Computed values

ωB97X-D3(BJ) run on the transition state of the gas-phase protolysis ReF6 + H2O2 → Re(OOH)F5 + HF, doublet path finished: length of the forming H–F bond = 1.03 Å, Mayer bond order between the bond-forming H and F atoms = 0.68
ωB97X-D3(BJ) run on gas-phase TS for protolytic formation of WO(OH)2F2 from WO(OH)F3 and H2O with release of HF, S = 0 pathway finished: length of the forming H–F bond = 1.16 Å, Mayer bond order between the bond-forming H and F atoms = 0.48
ωB97X-D3(BJ) run on pre-reactive complex for the protonolysis reaction Ir(CH3O)F5 + CH3OH → Ir(CH3O)2F4 + HF in the gas phase, quartet electronic state finished: hydrogen–fluorine distance for the bond that the reaction forms = 1.06 Å, hydrogen-fluorine bond order from Mayer analysis for the bond that the reaction forms = 0.64
ωB97X-D3(BJ) run on the transition state of the gas-phase protolysis IrF6 + PH3 → Ir(PH2)F5 + HF, quartet path, step 2 of 2 finished: hydrogen–fluorine distance for the bond that the reaction forms = 0.96 Å, hydrogen-fluorine bond order from Mayer analysis for the bond that the reaction forms = 0.85
ωB97X-D3(BJ) run on the reactant complex of the gas-phase protolysis W(OH)2F4 + H2O → W(OH)3F3 + HF, singlet finished: hydrogen–fluorine distance for the bond that the reaction forms = 2.13 Å, hydrogen-fluorine bond order from Mayer analysis for the bond that the reaction forms = 0.02